PBE0-D4//rev-vdW-DF2 gives the sublimation 1/2 Al2(C9H10NO)2(Me)4(s) → AlC11H16NO(g) (C9H10NO has SMILES [O-]C1CCCc2cccnc21) (molecular crystal, space group C2, 1 formula unit per primitive cell, an ordered model of a disordered crystal) (remark: the same calculation in rev-vdW-DF2 missed its lab check on differences between like compounds) an electronic sublimation energy (no vibrational corrections) of 151.6 kJ/mol and a latent heat of sublimation at 298 K, estimated by subtracting 2RT from the static energy of 146.7 kJ/mol.

r2SCAN-D4//rev-vdW-DF2 predicts that the sublimation 1/2 Zn2(C7H14NS2)4(s) → ZnC14H28N2S4(g) (C7H14NS2 has SMILES CCCCCCNC(=S)[S-]) (molecular crystal, space group P-1, 1 formula unit per primitive cell) (remark: the same calculation in rev-vdW-DF2 missed its lab check on differences between like compounds) has an electronic sublimation energy (no vibrational corrections) of 204.4 kJ/mol and a latent heat of sublimation at 298 K, estimated by subtracting 2RT from the static energy of 199.5 kJ/mol.

rev-vdW-DF2 gives solid Al(py)Br3 (molecular crystal, space group P21/c, 4 formula units per primitive cell) (remark: this method missed its lab check on differences between like compounds; this functional's sublimation energies depend on the pseudopotentials) an electronic sublimation energy (no vibrational corrections) of 117.4 kJ/mol, a latent heat of sublimation at 298 K, estimated by subtracting 2RT from the static energy of 112.4 kJ/mol, a cohesive energy of the crystal relative to unrelaxed molecules of 124.4 kJ/mol and a molecular relaxation energy (gas-phase minimum minus isolated molecule at its crystal geometry) of -7.0 kJ/mol.

r2SCAN+rVV10//rev-vdW-DF2 predicts that the sublimation Ga2(C7H13N2)2(Me)4(s) → Ga2(C7H13N2)2(Me)4(g) (C7H13N2 has SMILES CC(C)[N-]C1=NCCC1) (molecular crystal, space group P21/c, 2 formula units per primitive cell, hypothetical packing copied from the Al analogue) (remark: the same calculation in rev-vdW-DF2 missed its lab check on differences between like compounds) has an electronic sublimation energy (no vibrational corrections) of 147.0 kJ/mol and an enthalpy change on sublimation at 298 K of 141.3 kJ/mol.

r2SCAN-D4//rev-vdW-DF2 gives solid Fe(C8H18N)2 (C8H18N has SMILES CC(C)(C)[N-]C(C)(C)C) (molecular crystal, space group P212121, 4 formula units per primitive cell) (remark: the same calculation in rev-vdW-DF2 missed its lab check on differences between like compounds; the crystal's structure is less sure, from a coarse mesh) an electronic sublimation energy (no vibrational corrections) of 118.1 kJ/mol, a latent heat of sublimation at 298 K, estimated by subtracting 2RT from the static energy of 113.2 kJ/mol and a van der Waals (D4) contribution to the static-lattice sublimation energy of 71.6 kJ/mol.

PBE0-D4//rev-vdW-DF2 predicts that the sublimation Cu4(C3H9O3P)4(O2CCF3)4(s) → Cu4(C3H9O3P)4(O2CCF3)4(g) (C3H9O3P has SMILES COP(OC)OC) (molecular crystal, space group P-1, 2 formula units per primitive cell, an ordered model of a disordered crystal) (remark: the same calculation in rev-vdW-DF2 missed its lab check on differences between like compounds) has an electronic sublimation energy (no vibrational corrections) of 203.0 kJ/mol, an enthalpy change on sublimation at 298 K of 196.2 kJ/mol and a van der Waals (D4) contribution to the static-lattice sublimation energy of 202.4 kJ/mol.

r2SCAN-D4//rev-vdW-DF2 predicts that solid Ru(tmeda)(acac)2 (molecular crystal, space group P-1, 2 formula units per primitive cell) (remark: the same calculation in rev-vdW-DF2 missed its lab check on differences between like compounds) has an electronic sublimation energy (no vibrational corrections) of 121.5 kJ/mol, a latent heat of sublimation at 298 K, estimated by subtracting 2RT from the static energy of 116.5 kJ/mol and a van der Waals (D4) contribution to the static-lattice sublimation energy of 81.8 kJ/mol.

rev-vdW-DF2 predicts that solid Bi(C7H14NS2)3 (C7H14NS2 has SMILES CCCCN(CC)C(=S)[S-]) (molecular crystal, space group P-1, 2 formula units per primitive cell) (remark: this method missed its lab check on differences between like compounds; this functional's sublimation energies depend on the pseudopotentials) has an electronic sublimation energy (no vibrational corrections) of 260.7 kJ/mol, a latent heat of sublimation at 298 K, estimated by subtracting 2RT from the static energy of 255.7 kJ/mol, a cohesive energy of the crystal relative to unrelaxed molecules of 282.6 kJ/mol and a molecular relaxation energy (gas-phase minimum minus isolated molecule at its crystal geometry) of -21.9 kJ/mol.

r2SCAN+rVV10//rev-vdW-DF2 gives the formation of MoCl$_{5}$(g) from 1/2 Mo$_{2}$Cl$_{10}$(s) (molecular crystal, space group P-1, 1 formula unit per primitive cell) (remark: the same calculation in rev-vdW-DF2 missed its lab check on differences between like compounds; the crystal has an imaginary mode; the crystal's electronic state is unsure) an electronic sublimation energy (no vibrational corrections) of 98.5 kJ/mol and an enthalpy change on sublimation at 298 K of 93.8 kJ/mol.

rev-vdW-DF2 predicts that solid Ga(C7H9N)Cl2H (C7H9N has SMILES Cc1cncc(C)c1) (molecular crystal, space group P21/c, 4 formula units per primitive cell) (remark: this method missed its lab check on differences between like compounds; this functional's sublimation energies depend on the pseudopotentials) has an electronic sublimation energy (no vibrational corrections) of 121.3 kJ/mol, an enthalpy change on sublimation at 298 K of 114.9 kJ/mol, a cohesive energy of the crystal relative to unrelaxed molecules of 126.8 kJ/mol and a molecular relaxation energy (gas-phase minimum minus isolated molecule at its crystal geometry) of -5.5 kJ/mol.

r2SCAN+rVV10//rev-vdW-DF2 predicts that solid Zr(C5H5)2(CH6B)2 (CH6B has SMILES [BH3-]C) (molecular crystal, space group Pna21, 4 formula units per primitive cell) (remark: the same calculation in rev-vdW-DF2 missed its lab check on differences between like compounds) has an electronic sublimation energy (no vibrational corrections) of 121.8 kJ/mol and a latent heat of sublimation at 298 K, estimated by subtracting 2RT from the static energy of 116.8 kJ/mol.

rev-vdW-DF2 predicts that the sublimation Zn2(C6H10NS2)4(s) → Zn2(C6H10NS2)4(g) (C6H10NS2 has SMILES S=C([S-])N1CCCCC1) (molecular crystal, space group P-1, 1 formula unit per primitive cell) (remark: this method missed its lab check on differences between like compounds; this functional's sublimation energies depend on the pseudopotentials) has an electronic sublimation energy (no vibrational corrections) of 275.0 kJ/mol, a latent heat of sublimation at 298 K, estimated by subtracting 2RT from the static energy of 270.1 kJ/mol, a cohesive energy of the crystal relative to unrelaxed molecules of 282.9 kJ/mol and a molecular relaxation energy (gas-phase minimum minus isolated molecule at its crystal geometry) of -7.9 kJ/mol.